DFT results

Q: What does PBEsol give for the strontium calcium gold oxide SrCaAu4O8 (I-4)?
A: The calculated widest gap near the Fermi level is 1.667 eV and the calculated gap between filled and empty levels is 1.667 eV.

Q: What does PBEsol give for HfTi3O8 (Immm)?
A: The calculated widest gap near the Fermi level is 1.977 eV and the calculated gap between filled and empty levels is 1.977 eV.

Q: What does PBEsol give for V(Pt)^0 in pyrite-type PtP2 (simulation box of 24 atoms)?
A: The calculated widest gap near the Fermi level is 0.248 eV and the calculated gap between filled and empty levels is 0.000 eV.

Q: What does r2SCAN give for N(i)^0 in Mg2SnSiN4 (I-4) (simulation box of 32 atoms)?
A: The calculated widest gap near the Fermi level is 1.431 eV and the calculated gap between filled and empty levels is 1.431 eV.

Q: What does r2SCAN give for Ga substituting for Sn in Ba2TiSnO6 (Fm-3m) (1 in 4)?
A: The calculated widest gap near the Fermi level is 3.416 eV and the calculated gap between filled and empty levels is 0.000 eV.

Task: estimate the PBEsol+D3(BJ) result for V(Zn)^0 (site 2 of 2) in magnesium zinc oxide Mg4Zn3O7 (C2/m) (simulation box of 56 atoms) (remark: doubtful: the moment doesn't fit the electron count, so bands are partly filled on this k-mesh).
Answer: calculated widest gap near the Fermi level 2.419 eV and calculated gap between filled and empty levels 0.000 eV

Task: estimate the r2SCAN+rVV10 result for Sb(Ag)^0 (3-fold site) in Ag5HgSbO6 (P-31c) (simulation box of 26 atoms).
Answer: calculated widest gap near the Fermi level 0.440 eV and calculated gap between filled and empty levels 0.084 eV

Q: What does HSE06@PBE give for chalcopyrite LiInS2?
A: The calculated widest gap near the Fermi level is 3.181 eV and the calculated gap between filled and empty levels is 3.181 eV.
In experiments on LiInS2 (orthorhombic, Pna21), the band gap is 3.57 eV.

Task: estimate the r2SCAN result for skutterudite IrSb3.
Answer: calculated widest gap near the Fermi level 0.365 eV and calculated gap between filled and empty levels 0.365 eV

Task: estimate the LDA result for Bi(Mg) (next to 4 S) in Cd2Mg2S3Se (Pmm2) (25% Bi-doped) (remark: doubtful).
Answer: calculated widest gap near the Fermi level 0.742 eV

Q: What does PBEsol0 give for Bi substituting for Se (site 2 of 2) in Al4TeSe2S (P3m1) (1 in 8) (remark: doubtful)?
A: The calculated widest gap near the Fermi level is 1.135 eV, the net spin moment of the cell is 0.000 μB and the largest spin moment on one atom is 0.000 μB.

Q: What does r2SCAN give for Zn(Ga) (site 3 of 3) in gallium aluminum phosphide Ga3Al4P7 (R3m) (sublattice concentration 1/9)?
A: The calculated widest gap near the Fermi level is 1.576 eV and the calculated gap between filled and empty levels is 0.000 eV.

Task: estimate the PBE0@PBE result for a neutral Bi-on-Te antisite (next to 4 Bi and 2 Sb) in a sheet of BiSbSe2Te (20-atom cell) (remark: doubtful).
Answer: calculated widest gap near the Fermi level 1.101 eV

Task: estimate the HSEsol result for a two-dimensional crystal of ordered AlTe0.5Se0.5.
Answer: calculated widest gap near the Fermi level 2.347 eV and calculated gap between filled and empty levels 2.347 eV

Q: What does revPBE give for V(Al)^0 in ordered Ga0.2Al0.8P (I-4) (simulation box of 30 atoms)?
A: The calculated widest gap near the Fermi level is 1.283 eV and the calculated gap between filled and empty levels is 0.039 eV.

Q: What does PBEsol give for wurtzite ZnSe (P63mc)?
A: The calculated widest gap near the Fermi level is 1.287 eV and the calculated gap between filled and empty levels is 1.287 eV.
As measured, it has a band gap of 2.8 eV (wurtzite).